Simulation summary

When AgAu4 (I4/m) is calculated with r²SCAN, the net moment is 0.00 μB per atom.
We ran r2SCAN+rVV10 on Cs2 Hg1 S2 (Pbam) and found that its density is 4.86 g/cm³, its energy above competing phases is -57 meV/atom and its cohesive energy is 2.74 eV/atom.
We ran r2SCAN+rVV10 on Ba4Ti3GeO12 (Amm2) (no spin) and found that its energy of formation is -3.22 eV per atom.
We ran HSE on Al1 Cs1 Te2 (C2/c) and found that its calculated band gap is 2.79 eV.
We ran r²SCAN on As3 Li4 Ta1 (Ibca) and found that its static permittivity is 12.3.
When BaAl2TeI6 (P-1) is calculated with r2SCAN+rVV10, the largest Brillouin figure n⁷p²/ρv is 1269.9 10⁻⁹ m² s/kg, the change of the mean refractive index with pressure is 95.57 10⁻³ per GPa, the largest stress-optic coefficient is 49.74 per TPa and the largest acousto-optic figure of merit for longitudinal sound is 282.3 10⁻¹⁵ s³/kg.
We ran r²SCAN on Ga1 Y1 Zn1 (P63mc) and found that its energy of formation is -0.68 eV per atom.
We ran HSE on ZnSc2O4 spinel and found that its calculated band gap is 4.88 eV.